When CoNi$_{2}$InSb (cobalt nickel indium antimonide) (P3m1, no. 156) is calculated with DFT-PBEsol, the frequency of the lowest Γ-point optical mode (negative values denote imaginary frequencies) is 80.25 1/cm.
When CoPtF$_{6}$ (cobalt platinum fluoride) (P-31c, no. 163) is calculated with MACE-MPA-0 (machine-learned potential), the frequency of the lowest Γ-point optical mode (negative values denote imaginary frequencies) is 68.48 1/cm.
We ran PET-OMAD-S (machine-learned potential) on NaHg$_{2}$LaP$_{2}$ (sodium mercury lanthanum phosphide) (P-3m1, no. 164) (remark: doubtful: it relaxed to a cell whose proportions differ from the given one's by over 8%) and found that its frequency of the lowest Γ-point optical mode (negative values denote imaginary frequencies) is 44.50 1/cm.
We ran GFN1-xTB (tight binding) on Pb5MgSe3Te3 (P3m1) and found that its frequency of the lowest Γ-point optical mode (negative values denote imaginary frequencies) is 25.68 1/cm.